Calculated properties

formula & expt. & method & density [g/cm³] & energy above competing phases [meV/atom] & cohesive energy [eV/atom] \\
\hline
zircon (ZrSiO₄) & density = 4.7 g/cm³ (α) & r²SCAN & 4.63 & -41 & 7.02 \\